rhombohedral Mn2PdCdSb2 (R3m), keeping the Mn2NiCdSb2 lattice; GGA-PBEsol; computed band-gap energy: 0.00 eV
Sn3PO4F3 (R3), -1% biaxial strain in the (0001) plane; DFT-LDA; directionally averaged hole effective mass (harmonic mean): 2.472 m₀; strain energy per atom: 0.466 meV per atom; mean in-plane stress (negative in compression): -0.483 GPa
tetragonal YSc2InN4 (I4/mmm), uniaxial strain ∥ [100]: +2.25%; optB88-vdW; average volume per atom: 13.0 Å^3/atom
orthorhombic Na2Au2TeSe (Amm2); vdW-DF; formation energy from the elements: -0.54 eV atom⁻¹
PbGe3 (C2/m); GGA-PBE; B_0: 45 GPa
trigonal In4Ga2PSb5 (P3m1); r²SCAN; average volume per atom: 31.5 Å^3/atom
PdCu7In4 (P-3m1), +0.5% uniaxial strain along [11-20]; GGA-PBEsol; computed band-gap energy: 0.00 eV
HfSe2 (P21/c); GGA-PBE; computed band-gap energy: 0.56 eV [measured: HfSe2 (P-3m1): band gap 1.13 eV]
trigonal ZrSiC2 (P3m1); GGA-PBE; G_Hill: 35.34 GPa; aggregate Young's modulus Y (VRH): 98.75 GPa; elastic constant C11: 271.4 GPa; elastic constant C12: 92.35 GPa; elastic constant C13: 93.11 GPa
tetragonal MnFeCo6 (P4/mmm), +0.8% (110) biaxial strain; GGA-PBEsol (remark: doubtful); out-of-plane strain normal to (110): -0.409 %
monoclinic GaInAsSb (C2/m), at 6 GPa; GGA-PBEsol; density of states N(E) averaged over approximately E_F ± 0.2 eV: 0.359 states/eV per atom
rhombohedral Al4P3As (R3m); GGA-PBEsol; cell parameter a: 3.905 Å; cell parameter along the c axis: 76.52 Å; density ρ: 2.719 g/cm³; average nearest-neighbour interatomic distance: 2.378 Å; shortest Al nearest-neighbour distance: 2.368 Å; longest Al–neighbour distance in the first coordination sphere: 2.454 Å